PBEsol predicts that a (110) slab of Cu3Ag (#123) (5.7 Å slab) has a work function of 4.7 eV.

LDA predicts that a (110) slab of Ir4ScY3 (#123) (11.6 Å slab) has a work function of 3.5 eV.

HSE06 gives a (110) slab of ZnMoZrHf (#99) (4.8 Å slab) a work function of 4.2 eV.

r2SCAN predicts that a (110) slab of CoRuZrSc (#216) (4.5 Å slab) has a work function of 3.8 eV.

PBEsol predicts that the (110) surface of NbVCo2 (P4/mmm) (7.8 Å film) has a work function of 4.4 eV.

PBEsol predicts that the (110) surface of Y5Au4Al (P4/mmm) (5.0 Å film) has a work function of 3.3 eV.

r2SCAN gives the (001) surface of Ti2VSi6 (C222) (6.5 Å film) a work function of 3.6 eV.

SCAN+rVV10 predicts that a (100) slab of WTiO3 (#12) (15.6 Å slab) has a work function of 4.2 eV.